Calculated properties

Calculations on NbFeBa2O6 in Amm2 (biaxial ε_∥ = -1.6%, (001) plane) with SevenNet-0 (machine-learned potential) yield an atomic volume of 14 Å^3/atom.

With MACE-MPA-0 (machine-learned potential), we obtain for ScMgRbN2 in P-4m2 a Voigt–Reuss–Hill shear modulus of 17.54 GPa, an aggregate Young's modulus Y (VRH) of 46.82 GPa, an elastic stiffness constant C11 of 114.5 GPa, an elastic stiffness constant C12 of 70.19 GPa, an elastic stiffness constant C13 of 8.53 GPa and an elastic stiffness constant C33 of 65.51 GPa.